DFT results

rhombohedral Ag3Cs3P2 [R-3m] by r2SCAN+D3(BJ)-ATM+SOC (remark: doubtful) -> electron effective mass m* 0.45 mₑ
trigonal PbGe2Si5 [P3m1] by hybrid DFT (HSE06) (remark: without LO-TO splitting) -> ω_max(Γ) 479 cm-1
monoclinic K2H2Se [C2/c] by PBEsol+SOC -> VRH shear modulus G 7.20 GPa, VRH Young's modulus 19.00 GPa, ν_VRH 0.319, aggregate compressional wave velocity VP 3.368 km/s, S-wave velocity of the polycrystalline material 1.735 km/s
orthorhombic VB4 [Immm] by DFT (r2SCAN) -> lowest optical-branch frequency at the BZ center (negative for an imaginary mode) 406.1 cm-1
hexagonal RbIBr2 [P6_3/mmc] by rev-vdW-DF2 -> formation energy per atom -1.2 eV per atom
orthorhombic TiSi2C3 [Pmm2] by DFT (PBEsol) (remark: doubtful) -> static k value 16
orthorhombic NbZr2N3 [Immm] by hybrid DFT (HSE06) -> calculated E_gap 0.0 eV
Hf3ZrRh2 [P4mm] by hybrid DFT (HSE06) -> density of electronic states g(E) within roughly 0.4 eV on either side of the Fermi level 0.556 states/eV per atom